When ScHfN2 [R-3m] is calculated with r2SCAN meta-GGA, the r2SCAN superconducting gap anisotropy on the Fermi surface is 42 %, the clean-limit coherence length (r2SCAN) is 712 nm, the clean-limit London penetration depth (r2SCAN) is 35 nm, the λ⟨ω²⟩ (r2SCAN) is 978 meV² and the electron-phonon-coupling-weighted log-average phonon energy is 37.6 meV. When La3Ni2B2N3 [I4/mmm] is calculated with r2SCAN meta-GGA, the r2SCAN superconducting gap anisotropy on the Fermi surface is 69 %, the clean-limit coherence length (r2SCAN) is 360 nm, the clean-limit London penetration depth (r2SCAN) is 57 nm, the λ⟨ω²⟩ (r2SCAN) is 651 meV², the logarithmic moment ω_log of the Eliashberg spectral function at the r2SCAN level is 26.7 meV and the Jd (clean limit) is 8.7 MA/cm². We ran r2SCAN meta-GGA on Sc2TiN3 [I4/mmm] and found that its r2SCAN superconducting gap anisotropy on the Fermi surface is 319 %, its clean-limit coherence length (r2SCAN) is 506 nm, its clean-limit London penetration depth (r2SCAN) is 47 nm, its λep⟨(ħω)²⟩ is 841 meV² and its logarithmic moment ω_log of the Eliashberg spectral function at the r2SCAN level is 34.7 meV. We ran r2SCAN meta-GGA on TlSc4Se3 [P63/mmc] and found that its r2SCAN superconducting gap anisotropy on the Fermi surface is 58 %, its clean-limit coherence length (r2SCAN) is 108 nm, its clean-limit London penetration depth (r2SCAN) is 89 nm, its λ⟨ω²⟩ (r2SCAN) is 172 meV² and its logarithmic moment ω_log of the Eliashberg spectral function at the r2SCAN level is 11.4 meV. We ran r2SCAN meta-GGA on TiSn2 [Fddd] and found that its r2SCAN superconducting gap anisotropy on the Fermi surface is 94 %, its clean-limit coherence length (r2SCAN) is 103 nm, its clean-limit London penetration depth (r2SCAN) is 76 nm, its λ⟨ω²⟩ (r2SCAN) is 189 meV² and its electron-phonon-coupling-weighted log-average phonon energy is 10.2 meV. When Zr3ZnO [Cmcm] is calculated with r2SCAN meta-GGA, the r2SCAN superconducting gap anisotropy on the Fermi surface is 30 %, the clean-limit coherence length (r2SCAN) is 249 nm, the clean-limit London penetration depth (r2SCAN) is 70 nm, the λ⟨ω²⟩ (r2SCAN) is 229 meV² and the electron-phonon-coupling-weighted log-average phonon energy is 17.4 meV. We ran r2SCAN meta-GGA on YRuB2 [Pnma] and found that its r2SCAN superconducting gap anisotropy on the Fermi surface is 45 %, its intrinsic coherence length ξ0 is 4.6 nm, its clean-limit London penetration depth (r2SCAN) is 138 nm, its λ⟨ω²⟩ (r2SCAN) is 1566 meV² and its logarithmic moment ω_log of the Eliashberg spectral function at the r2SCAN level is 25.5 meV. We ran r2SCAN meta-GGA on Ta13W3 [Amm2] and found that its r2SCAN superconducting gap anisotropy on the Fermi surface is 30 %, its clean-limit coherence length (r2SCAN) is 92 nm, its defect-free London length λL is 35 nm, its λ⟨ω²⟩ (r2SCAN) is 171 meV² and its logarithmic moment ω_log of the Eliashberg spectral function at the r2SCAN level is 13.0 meV.